[DD-PBE0 on HSE06 geometries] α-quartz SiO₂ (P3₂21), Ge–O defect pair (Ge_Si–Oᵢ), charge -1, spin 1/2, about C1 symmetry, nucleus: O with 2 Si at 1.60 to 1.61 Å, 2.76 Å from the atom with the most spin: isotropic ¹⁷O hyperfine coupling a = -4.71 MHz, axial ¹⁷O hyperfine coupling b (A∥ = a + 2b) = -1.32 MHz, quadrupole coupling eQVzz/h of ¹⁷O = -5.79 MHz, net spin on the atom (in its Voronoi cell) = 0.007 electrons
[DFT (r2SCAN)] amorphous InGaZnO4 (cooled at 270 K/ps), O atom (bonded to 2 Ga and 1 Zn; 3.09 Å from the defect) at an O vacancy holding one H (charge +1; as H on metal; the missing O was bonded to 2 In, 1 Ga and 1 Zn; nearest metals Ga at 1.8 Å, Zn at 2.2 Å, In at 2.6 Å, In at 2.8 Å and Ga at 3.3 Å) (remark: not checked against measurements; a learned potential made the glass; without the cell's charged background, about 0.2 eV higher per unit of positive charge; with the core hole its sign may differ): initial-state O 1s binding-energy shift (relative to its element's mean in the defect-free film) = 0.08 eV, initial-state O 1s binding-energy shift (relative to the same atom without the defect) = -0.07 eV
[PBEsol ΔSCF on r2SCAN+rVV10 geometries] clean (110) surface of molybdenum, surface Mo atom (bonded to 10 Mo, and to S of the adsorbate; level with the adsorbate-free surface's top heavy atom; one of 2 alike) beside intact adsorbed PhSH, θ = 0.89 nm⁻² (remark: its lab check passed, but had no case like this; at best metastable, as a reacted form is lower): core-level Mo 3d5/2 binding energy (from the Fermi level, calibrated to one measured line) = 227.67 eV, core-level Mo 3d5/2 binding-energy shift (relative to the substrate's own line) = -0.23 eV
[PBE0-D3(BJ) on r2SCAN+rVV10 geometries] a-SiCN:H (21 at.% H, Si₄₆N₃₂C₂₆H₂₈), reaction Si-C + HF → Si-F + H-C of one molecule with one Si-C bond, search over bonds of this kind, lowest result (remark: the same calculation in r2SCAN+rVV10 missed its lab check on reaction energies; the glass is a bond-switching model; this glass's gap and easiest reactions may be those of defects): reaction energy (from the free gas and the empty glass, negative if favourable) = -2.17 eV
[LAK on r2SCAN geometries] amorphous In-Ga-Zn oxide (In:Ga:Zn = 3:2:1), In atom (neighbours O at 2.06, 2.10, 2.11, 2.14 and 2.24 Å; nearest metal Ga at 2.98 Å; 6.04 Å from the defect) at an O vacancy holding one H (charge 0; as H on metal; the missing O was bonded to 2 In, 1 Ga and 1 Zn; nearest metals Ga at 1.9 Å, In at 2.4 Å, Zn at 2.5 Å, In at 2.6 Å and In at 3.6 Å) (remark: a learned potential made the glass; it may ionize in a larger cell; this form is never the stable one in HSE06): net s spin on the atom (in its PAW sphere) = 0.001 electrons, net p spin on the atom (in its PAW sphere) = 0.000 electrons, net d spin on the atom (in its PAW sphere) = 0.000 electrons
[harmonic transition-state theory on r2SCAN+rVV10//rev-vdW-DF2] cyclo[C(C)CHCHCHCH](ads) + O(ads) → cyclo[C(C)CCHCHCH](ads) + OH(ads) on Ru(0001) (remark: the same calculation in rev-vdW-DF2 missed its lab check on barriers): log10 of the forward rate constant in s⁻¹ (200 °C, per site at unit coverages) = -5.7, log10 of the forward rate constant in s⁻¹ (300 °C, per site at unit coverages) = -2.4, log10 of the forward rate constant in s⁻¹ (400 °C, per site at unit coverages) = 0.0, log10 of the backward rate constant in s⁻¹ (300 °C, per site at unit coverages) = 5.9
[PBEsol on HSE06 geometries] bixbyite In₂O₃, Zn-for-In substitution (Zn_In), charge 0, spin 1/2, on the In site with 6 O at a mean 2.19 Å, about C2 symmetry, nucleus: Zn with 6 O at 2.10 to 2.20 Å, part of the defect, 2.1 Å from the atom with the most spin (remark: a lower, rearranged state exists; the isotropic part lacks core polarization): isotropic ⁶⁷Zn hyperfine coupling a = -29.8 MHz, axial ⁶⁷Zn hyperfine coupling b (A∥ = a + 2b) = -6.79 MHz
[HISS + transition-state theory with a kT/h prefactor] oxygen vacancy near the a-HfO₂/a-SiO₂ interface, 1.2 Å into the amorphous HfO2 from interface 1, total charge 0, reaction: the O vacancy + H2 → 2 H on its cations (remark: one path at one site in one model; the H2 is bound to the site; may include a change elsewhere in the stack; not checked against measurements): log10 of the zero-point-corrected forward rate per second (at 125 °C) = 10.9, log10 of the zero-point-corrected forward rate per second (at 400 °C) = 12.0, log10 of the zero-point-corrected reverse rate per second (at 125 °C) = -13.7, log10 of the zero-point-corrected reverse rate per second (at 400 °C) = -2.6
[ωB97M-V//ωB97X-D3(BJ)] gaseous Sn(O)Me2, name: dimethyloxotin: root-mean-square radius of the extra electron's orbital in the relaxed anion = 2.1 Å
[LAK + Boltzmann transport with a constant mean free path] Ni₂CaP₂ (I4/mmm), r2SCAN-optimized geometry (remark: the same calculation in r2SCAN missed its lab check): ordinary weak-field Hall coefficient at 295 K (negative if electron-like) (field along a) = -0.407 ×10⁻¹⁰ m³/C, ordinary weak-field Hall coefficient at 295 K (negative if electron-like) (field along c) = 0.032 ×10⁻¹⁰ m³/C, ordinary weak-field Hall coefficient at 295 K (negative if electron-like) (averaged over directions) = -0.261 ×10⁻¹⁰ m³/C
[DFT (r2SCAN)] α-Al2O3 (R-3c), Zn on Al's site next to interstitial H, charge 0, C1 symmetry, local vibrational mode: the 2nd highest of 3, a bend or wag of H across its bond to O: share of the mode's kinetic energy (on the defect's H) = 0.96, angle of the motion from the c axis (for the defect's H) = 60 degrees
[scalar-relativistic MP2] single gas-phase pair of neutral Si and Pd atoms, lowest potential curve found, separated-atom asymptote set to zero (remark: not checked against measurements): interaction energy (1.2 Å apart) = 35.15 eV, interaction energy (1.3 Å apart) = 20.29 eV, interaction energy (1.4 Å apart) = 10.85 eV, interaction energy (1.5 Å apart) = 4.853 eV, interaction energy (1.6 Å apart) = 1.048 eV, interaction energy (1.8 Å apart) = -2.697 eV